Computed values

formula; case; theory; remark; adsorption energy of the reacted state relative to the gas-phase molecule (negative if exothermic) [eV]
WF6 adsorbed on amorphous Si3N4 with 4.3 F and 4.3 NH per nm²; coverage 0.86 per nm², reacted: split into WF5 (on N) and F (on Si), 1 W-F bond opened; HSE06-D3//r2SCAN+rVV10; "not checked against measurements; one small patch, and a learned potential made the glass; the surface is metastable, as it has a lower form; other products may be lower"; -1.06
OH adsorbed on amorphous Ta2O5 with 4.7 OH per nm²; coverage 0.79 per nm², reacted: OH2 (with H from the surface, unbound); HSE06-D3//r2SCAN+rVV10; "not checked against measurements; one small patch, and a learned potential made the glass; the surface is metastable, as it has a lower form; other products may be lower"; -1.09
SiH2I2* on bixbyite Y2O3(111) fluorinated with 3.1 bridging F per nm²; coverage 0.52 per nm², reacted: split into SiH2I (on O and Y) and I (on Y), 1 I-Si bond opened; rev-vdW-DF2//r2SCAN+rVV10; "not checked against measurements; other products may be lower"; -2.95
BCl3 on unpassivated amorphous HfO2; coverage 0.84 per nm², reacted: split into BCl2 (on Hf and O) and Cl (on Hf), 1 B-Cl bond opened; ωB97M-V//r2SCAN+rVV10; "not checked against measurements; one small patch, and a learned potential made the glass; other products may be lower"; -3.54
H2 adsorbate on the clean (111) surface of palladium; coverage 0.95 per nm², reacted: split into 2 × H (on Pd), 1 H-H bond opened; vdW-DF2; "the same calculation in r2SCAN+rVV10 missed its lab check; other products may be lower"; -0.54
GaMe3 adsorbed on Ge(100)-(2×1), with one SH and one H on each dimer, and every SH on the same side of the row; coverage 0.78 per nm², reacted: split into GaC2H7S (with SH from the surface, unbound) and CH3 (on Ge), 1 Ga-C bond opened; HSE06-D3//r2SCAN+rVV10; "not checked against measurements; other products may be lower"; -1.05
GaMe3 adsorbed on α-cristobalite SiO2(101) with 4.9 Cl per nm²; coverage 0.61 per nm², reacted: split into GaC2H6Cl (with Cl from the surface, unbound) and CH3 (on Si), 1 Ga-C bond opened; r2SCAN+rVV10; "not checked against measurements; other products may be lower"; -1.21
SOCl2 adsorbate on Si(111) with a complete Si–H termination layer; coverage 0.87 per nm², reacted: split into SOCl (on Si) and Cl (on Si), 1 S-Cl bond opened; ωB97M-V//r2SCAN+rVV10; "not checked against measurements; other products may be lower"; -1.41
CF2 on Co(0001)-(1×1)-H with H in fcc hollow sites; coverage 1.19 per nm², reacted: CHF2 (with H from the surface, on Co); r2SCAN+rVV10; "not checked against measurements; other products may be lower"; -1.77
HBr adsorbate on a clean TaC(100) substrate; coverage 0.78 per nm², reacted: split into Br (on Ta) and H (on Ta), 1 Br-H bond opened; r2SCAN+rVV10; this method missed its lab check; -1.95
B2H6 adsorbed on fluorinated bixbyite In2O3(111), with 3.4 bridging F per nm²; coverage 0.56 per nm², reacted: split into B2H5 (on O) and H (on O), 1 B-H bond opened; r2SCAN+rVV10; "not checked against measurements; electrons probably enter the slab's conduction band, so it's sensitive to the cell and method; other products may be lower"; -1.17
NF3 adsorbate on a clean In0.5Ga0.5As(110) substrate; coverage 0.69 per nm², reacted: split into NF2 (on As) and F (on Ga and In), 1 F-N bond opened; ωB97M-V//r2SCAN+rVV10; "the same calculation in r2SCAN+rVV10 missed its lab check; the alloy is an ordered stand-in; other products may be lower"; -2.41
SiH2I2 adsorbed on GaN(0001), with OH on three in four of the top Ga atoms and H2O on the rest; coverage 0.95 per nm², reacted: split into SiOH3I (with OH from the surface, unbound) and I (on Ga), 1 I-Si bond opened; HSE06-D3//r2SCAN+rVV10; "not checked against measurements; the slab has an unscreened polarization field; the surface is metastable, as it has a lower form; other products may be lower"; -1.95
SiH(NMe2)3 adsorbed on fluorinated anatase TiO2(101), with 5.2 terminal F and 5.2 bridging F per nm²; coverage 0.86 per nm², reacted: SiC6H19N3F (with F from the surface, unbound), 1 Si-H bond opened and 1 N-H bond formed; r2SCAN+rVV10; "not checked against measurements; electrons probably enter the slab's conduction band, so it's sensitive to the cell and method; other products may be lower"; -2.71